Q: What does PBE0-D3(BJ)/SMD//B3LYP-D4 with no outer waters give for the aqueous half-reaction [WO2F(OH)2(H2O)]⁻ + H⁺ + e⁻ ⇌ [WOF(OH)3]⁻ + H2O (remark: the same calculation in ωB97M-V/SMD missed its lab check; the method's mean absolute error on like measurements is 0.38 V)?
A: The standard reduction potential vs SHE is -0.41 V.

Q: What does ωB97M-V/SMD//B3LYP-D4 give for the fourth transition state in the aqueous cleavage of the Si-N bond of SiF2-NH in the ring SiF2NH(SiH2NH)3 (a cluster model of silicon nitride) by OH⁻ (3 further explicit waters, etchant at 1 mol/L, associative path; at this point: Si-N breaks and H transfer)?
A: The Si-N Wiberg bond order (bond to the leaving group) is 0.22, the intrinsic atomic orbital charge on the central Si is 1.92 e and the intrinsic atomic orbital charge on the leaving N is -0.98 e.

Task: estimate the harmonic transition-state theory on r²SCAN+rVV10//rev-vdW-DF2 result for the reaction Ru(C6H6)(chd)* → Ru(cyclo[CH2CHCHCHCHCH])(C6H6)* + H* on Al-terminated RuAl(100) precovered with 6.2 CH3 per nm² (1.61 nm² cell, chd: 1,3-cyclohexadiene) (remark: the same calculation in rev-vdW-DF2 missed its lab check on clean surfaces' barriers; any barrier to entering the layer is left out; may be too fast, as any rise to the separated fragments isn't counted).
Answer: log10 of the reaction probability per collision from the gas (300 °C, if the layer doesn't block it) -4.7

Q: What does HSE06-D3(BJ)//r²SCAN+rVV10 give for the etch step (*O)3SiF + H2O(g) → (*O)2SiF(OH) + *OH (H2O breaking the Si-O back bond) on a-SiO2 (4.1 F/nm²) (at the Si that starts bonded to F at 1.56, O at 1.61, O at 1.62 and O at 1.64 Å, whose 1.62 Å bond breaks, 1.45 nm² cell) (remark: one edge is a state of the slab's back; one patch of a glass that a learned potential made; one site of one small amorphous model; the surface is metastable, as it has a lower form)?
A: The computed gap of the thin slab with its surface states (before the step) is 7.63 eV, the highest occupied level of the slab (before the step, relative to vacuum) is -9.82 eV, the lowest unoccupied level of the slab (before the step, relative to vacuum) is -2.19 eV, the computed gap of the thin slab with its surface states (at the transition state) is 7.35 eV and the computed gap of the thin slab with its surface states (with the products adsorbed) is 7.64 eV.

Q: What does PBEsol on HSE06 geometries give for zirconium replacing hafnium complexed with a native oxygen interstitial in m-HfO2 (charge -1, spin 1/2, about C1 symmetry, nucleus: Hf with 8 O at 2.05 to 2.32 Å, 2.18 Å from the atom with the most spin) (remark: this charge is never the stable one; the isotropic part lacks core polarization)?
A: The isotropic ¹⁷⁷Hf hyperfine coupling a is -16.3 MHz and the axial ¹⁷⁷Hf hyperfine coupling b (A∥ = a + 2b) is -0.51 MHz.

Task: estimate the detailed balance with unit sticking on RPBE//rev-vdW-DF2 result for Al(N(CH3)2)2(EtCp) adsorbed on Al-terminated Ni2Al3(10-11) (remark: the same calculation in rev-vdW-DF2 missed its lab check on binding energies; an adsorbate's ring lies on the surface, and has nearly left its metal).
Answer: log10 of the desorption rate constant in s⁻¹ (200 °C) 9.6, log10 of the desorption rate constant in s⁻¹ (300 °C) 11.8 and log10 of the desorption rate constant in s⁻¹ (400 °C) 13.3

Task: estimate the r²SCAN with HSE06 band edges result for sodium replacing germanium in zincblende Ge0.5Si0.5 (remark: not converged with the cell's size; a charge may not be stable; such peaks were too low in GaN).
Answer: emission peak if radiative (hole capture at charge -1) 0.42 eV

Q: What does TASK on r²SCAN geometries give for β-Ga2O3 (C2/m) with Te on 4.17% of the Ga sites (1.6×10²¹ cm⁻³) (periodic array of neutral dopants, site beside 6 O, at the undoped r2SCAN lattice, site symmetry m, no spin-orbit coupling) (remark: not checked against measurements; another form is close in energy, and other methods may prefer it)?
A: The mean energy of the lowest minority-spin Te p level in the conduction band (above the valence band edge) is 5.07 eV, the bottom of the lowest minority-spin Te p level in the conduction band (above the valence band edge) is 4.81 eV, the top of the lowest minority-spin Te p level in the conduction band (above the valence band edge) is 5.28 eV, the filling of the lowest minority-spin Te p level in the conduction band is 0.0 % and the share on Te of the lowest minority-spin Te p level in the conduction band is 47 %.

Q: What does optB88-vdW//rev-vdW-DF2 give for the elementary step C2H5* → C2H4* + H* on the Si-terminated (210) surface of HfSi (cell with b < c < a) (remark: not checked against measurements)?
A: The reaction energy (each species adsorbed separately) is 0.14 eV.

Q: What does PBEsol on r²SCAN geometries give for rhodium hopping between interstitial positions in vanadium nitride VN [P-6m2] (remark: not checked against measurements)?
A: The migration barrier (in all three dimensions) is 0.93 eV and the solution energy at the highest saddle (against bulk Rh) is 13.41 eV.

Q: What does r²SCAN on HSE06 geometries give for tin replacing gallium complexed with an interstitial fluorine atom in hexagonal GaN (charge +1, spin 1/2, about C1 symmetry, nucleus: N with 3 Ga at 1.89 to 1.95 Å and 1 F at 2.16 Å, with the most spin) (remark: in a test radical the isotropic part was over 25% off the all-electron value)?
A: The isotropic ¹⁴N hyperfine coupling a is 58.2 MHz and the axial ¹⁴N hyperfine coupling b (A∥ = a + 2b) is 38.8 MHz.

Task: estimate the r2SCAN result for a free-standing (101) nanofilm (thickness 1.12 nm) of Cu-Al compound CuAl2 [I4/mcm] (18 atomic layers, both faces Al-terminated and cut 0.34 Å above the next Cu layer, with 4.3 H atoms/nm² adsorbed in an ordered layer on the top face) (remark: this method missed its lab check on elements' work functions).
Answer: work function (mean of the top and bottom faces) 4.52 eV

Task: estimate the r2SCAN result for In at the Σ7(111) twist GB in fcc Cu (one solute atom per 1.16 nm²) (remark: not checked against measurements).
Answer: free-surface segregation energy from a substitutional site in bulk Cu (negative if bound) (solute at its most stable site on either fracture surface) -1.25 eV

Q: What does r²SCAN+rVV10//rev-vdW-DF2 give for the reaction HCHO* → HCO* + H* on Mo(110) precovered with 1.1 PhMe per nm² (1.75 nm² cell) (remark: the same calculation in rev-vdW-DF2 missed its lab check on clean surfaces' barriers; the clean surface's cell may differ in width)?
A: The energy of the transition state less that on the clean surface, both relative to the gas is -0.02 eV.

Q: What does LAK on r²SCAN geometries give for a Zn atom (neighbours O at 1.93, 2.06, 2.07 and 2.08 Å; nearest metal In at 3.06 Å; 3.12 Å from the defect) at an O vacancy holding one H (charge 0; as H on metal; the missing O was bonded to 2 In and 2 Zn; nearest metals Zn at 1.9 Å, In at 2.3 Å, In at 2.3 Å, Zn at 2.5 Å and Zn at 3.1 Å) in amorphous mixed oxide of indium, gallium and zinc in the atomic proportions 3:1:1 (remark: not checked against measurements; a learned potential made the glass; it may ionize in a larger cell; the isotropic part lacks core polarization; this form is never the stable one in HSE06)?
A: The isotropic ⁶⁷Zn hyperfine coupling is 77.9 MHz, the principal ⁶⁷Zn hyperfine value (smallest in size) is 73.5 MHz, the principal ⁶⁷Zn hyperfine value (middle in size) is 75.2 MHz and the principal ⁶⁷Zn hyperfine value (largest in size) is 85.0 MHz.

Q: What does HSE06 give for S on O's site next to a vacancy of O in beta-Ga2O3 [C2/m] (charge +1, spin 1/2, on the O site with 3 Ga at a mean 1.91 Å and the O site with 3 Ga at a mean 1.91 Å, about C1 symmetry, nucleus: O with 3 Ga at 1.84 to 1.95 Å, 1.86 Å from the atom with the most spin) (remark: this charge is never the stable one)?
A: The isotropic ¹⁷O hyperfine coupling a is -57.1 MHz, the axial ¹⁷O hyperfine coupling b (A∥ = a + 2b) is -10.9 MHz, the quadrupole coupling eQVzz/h of ¹⁷O is 6.71 MHz, the field-gradient asymmetry η is 0.15, the net spin on the atom (in its Voronoi cell) is 0.068 electrons and the net s spin on the atom (in its PAW sphere) is 0.007 electrons.

Q: What does rev-vdW-DF2 give for the band of the wag of NH2 bonded to Hf and Si (the lower in wavenumber of 2 such; one mode per cell) at the reacting site before the step N-HfCl2(NH2)* + NH3 → N-HfCl(NH2)2* + HCl (earlier: HfCl4 binds at N-H and loses Cl as HCl, then NH3 replaces the grafted group's Cl with NH2, releasing HCl) on β-Si3N4(0001) with 6.0 NH2 and 6.0 NH per nm² (1.5 nm² cell) (remark: such values missed their lab check in r2SCAN+rVV10)?
A: The harmonic wavenumber is 846 cm-1.

Task: estimate the r²SCAN ΔSCF on r²SCAN+rVV10 geometries result for an N atom (in C12H29N3Ta; bonded to 2 C and Ta, and to Ti of the surface) of the adsorbed product of the step Ta(NtBu)(NEt2)3 → Ta(NtBu)(NEt2)2* + NEt2* on clean (100)-oriented TiN surface (coverage 0.86 per nm²) (remark: its lab check passed, but had no case like this; the product may have lower forms).
Answer: initial-state part of the N 1s shift (relative to the substrate's own line) 1.03 eV

Q: What does r²SCAN with semicore states give for an In atom (bonded to 6 O at 2.13 to 2.32 Å) in amorphous indium zinc oxide with an atomic In:Zn ratio of 2:1 (defect-free, quenched sample 6) (remark: such values missed their lab check, which had only other elements; a learned potential made the glass)?
A: The quadrupole coupling C_Q of ¹¹⁵In is -179 MHz.

Task: estimate the DD-PBE0 on HSE06 geometries result for aluminum replacing silicon complexed with scandium replacing silicon in 4H-SiC (4H polytype, charge -1, spin 1/2, on the hexagonal site of Si and the quasi-cubic site of Si, about Cs symmetry, nucleus: C with 3 Si at 1.85 Å and 1 Al at 1.95 Å, 3.08 Å from the atom with the most spin, mean of 2 alike).
Answer: isotropic ¹³C hyperfine coupling a 4.62 MHz, axial ¹³C hyperfine coupling b (A∥ = a + 2b) 3.09 MHz and net spin on the atom (in its Voronoi cell) 0.026 electrons

Task: estimate the r2SCAN result for Ge interstitial in a-SiBCN with 8% H (charge 0, mean over cells) (remark: the glass is a bond-switching model).
Answer: Bader charge of Ge (at the transition state of migration) 0.92 e, net spin moment (at the transition state of migration) 0.0 μB, distance from Ge to its nearest atom (at the transition state of migration) 2.10 Å and strain energy of the glass (at the transition state of migration) 1.22 eV

Task: estimate the HSE06 on r²SCAN geometries result for AlP (F-43m) with C on 3.12% of the P sites (7.6×10²⁰ cm⁻³) (periodic array of neutral dopants, at the undoped r2SCAN lattice, no spin-orbit coupling) (remark: this method missed its lab check).
Answer: computed change in the band gap (undoped host with as many holes in jellium) 0.005 eV, optical effective mass (undoped host with as many holes in jellium) 0.613 m_e and unscreened plasma energy (undoped host with as many holes in jellium) 1.31 eV

Task: estimate the transition-state theory on ωB97M(2)//PBE0-D3(BJ) result for the gas-phase reaction Zr(NiPr2)(OMe)3 → ZrH(OMe)3 + iPrN=CMe2 (remark: not checked against measurements; the saddle lies below the separated products).
Answer: log10 of the high-pressure rate constant in s⁻¹ (300 °C) -1.9 and log10 of the high-pressure rate constant in s⁻¹ (400 °C) 0.3

Task: estimate the r²SCAN with half a core hole result for an O atom (of a hydroxyl; neighbours Ga at 1.83 Å (which has 4 O), Ga at 1.92 Å (5 O); H at 1.013 Å; 1.01 Å from the defect) at interstitial H (charge +1; as a hydroxyl; nearest metals Zn at 2.5 Å, Ga at 2.5 Å, Ga at 2.5 Å, Ga at 2.6 Å and Zn at 2.8 Å) in amorphous gallium zinc oxide with an atomic Ga:Zn ratio of 1:1 (1 eV broadening, energy scale calibrated to ZnO's measured peak) (remark: not checked against measurements; a learned potential made the glass; includes a lasting rearrangement of the glass).
Answer: peak cross-section of the O K-edge absorption (1st of 2 peaks) 1.02 Mb and peak cross-section of the O K-edge absorption (2nd of 2 peaks) 1.31 Mb